Simulation summary

Crystal	Symmetry	Functional	Elastic modulus c46 [GPa]
La7Rh5	C2/m	r²SCAN	0.9
VYF₅	C2/c, no. 15	r2SCAN+U	-10.8